First-principles data

crystal	symmetry	case	functional	remark	result	experimental value
Ti2MoAu	Fm-3m	neutral Au-on-Ti antisite, 32-atom cell	r2SCAN	-	mean outward relaxation of the nearest neighbours around the defect 0.069 angstrom; maximum displacement of a host atom from its unrelaxed position 0.090 angstrom	-
Hf2SnSSe5	Cm, No. 8	bismuth-for-selenium substitution (site 3 of 3), substituted fraction x = 1/30	r²SCAN+rVV10	doubtful: it includes the strain energy of another functional's geometry	energy of substitution 2.02 eV	-
SrScCuSeTe2	Cmcm, No. 63	-	HSE06	-	calculated direct band gap 1.504 eV	-
RbVBr3	P6_3/mmc, No. 194	-	OFR2	-	maximum local spin moment 2.611 μ_B	ordered moment 1.53 μB (for V, neutron diffraction)
Ga6AlP5As2	Cm, No. 8	neutral arsenic vacancy (site 1 of 2), 42-atom supercell, referenced to the pure elements	PET-OMat-S (machine-learned potential)	-	defect formation energy 2.89 eV	-
Au7In6Sb2 (10-10) surface	P-3m1, No. 164	film thickness 7.9 Å	r2SCAN	-	mean distance to the closest neighbouring atom 2.736 angstrom; film thickness t from the outermost nuclear positions 6.823 angstrom; shortest interatomic distance 2.703 angstrom	-
CdHg4S5	Cm	(010) surface, 6.2 Å film	HSE06	-	calculated direct band gap 1.832 eV	-
Nb2B3 (001) surface	Cmcm, No. 63	film thickness 7.8 Å	vdW-DF-C09	doubtful: it includes the strain energy of another functional's geometry	surface energy σ 3.69 J m⁻²	-
Ti2InN MAX phase	-	antimony-for-titanium substitution, substituted fraction x = 1/16	LDA	-	electronic density of states near the Fermi level (within about 0.4 eV) 0.565 states/eV per atom	-
YbNi2AsP	Fmm2, No. 42	-	HSE06	-	electronic density of states near the Fermi level (within about 0.4 eV) 0.357 states/eV per atom; E_mix (ref. YbNi2P2 and YbNi2As2, both I4/mmm) 10.40 meV/atom	-
Zr4CoAg	P4/mmm, No. 123	-	PBEsol+DMFT	-	maximum dynamically screened moment of a d shell in the paramagnetic state 0.665 μ_B; largest instantaneous d-shell magnetic moment 1.544 μ_B	-
V2MoFe	P4/mmm	-	r²SCAN+rVV10	-	electronic density of states near the Fermi level (within about 0.4 eV) 0.698 states/eV per atom	-
Mg4Pt4ZnIn3	P-43m, No. 215	-	HSE06	-	E_f -0.65 eV/atom	-
Li2TlAsSe2S2	Fmm2	-	AM05	-	average volume per atom 23.6 A^3/atom	-
MgScS2 (11-20) surface	R-3m, No. 166	film thickness 5.4 Å	mBEEF	-	electronic density of states near the Fermi level (within about 0.2 eV) 0.603 states/eV per atom	-
Sr2InSn (100) surface	P2_1/m, No. 11	film thickness 18.7 Å	HSE06	-	electronic density of states near the Fermi level (within about 0.2 eV) 0.409 states/eV per atom	-
delafossite AgInO2	R-3m, No. 166	calcium-for-indium substitution, substituted fraction x = 1/7	r2SCAN	-	energy of substitution -1.48 eV	-
Ba2Ca3Ag2 (110) surface	C2/m, No. 12	film thickness 12.6 Å	PBEsol	-	surface energy σ 0.56 J m⁻²	-
Co3Pd2Ni5	Cm, No. 8	neutral palladium vacancy (next to 2 Co, 6 Ni and 5 Pd), supercell of 30 atoms	r2SCAN	-	electronic density of states near the Fermi level (within about 0.4 eV) 1.070 states/eV per atom; spin polarization near E_F -73.30 %; net spin magnetization integrated over the cell 30.19 μ_B; maximum local spin moment 2.147 μ_B	-
SnGeSi12	R3m, No. 160	neutral silicon-on-tin antisite, supercell of 56 atoms	HSE06	-	calculated largest E_g near the Fermi energy 0.690 eV; calculated gap between the highest occupied and lowest unoccupied levels 0.690 eV	-
NaNb3O8	Ibam	W substituting for Nb (8-fold site), 1 in 6	PBEsol	-	energy of substitution 2.56 eV	-
Ba4Rh2AuZn	P-6m2	neutral Zn vacancy, 32-atom cell, from the pure elements	BEEF-vdW	doubtful: it includes the strain energy of another functional's geometry	defect formation energy 1.06 eV	-
LaIrPdGa2	P4/nmm, No. 129	neutral gallium vacancy (5-fold site), supercell of 30 atoms	r2SCAN	-	electronic density of states near the Fermi level (within about 0.4 eV) 0.603 states/eV per atom	-
Cs5AuAs2	R-3m	(11-20) surface, 12.3 Å film	PET-OMat-S (machine-learned potential)	-	surface energy σ 0.14 J m⁻²	-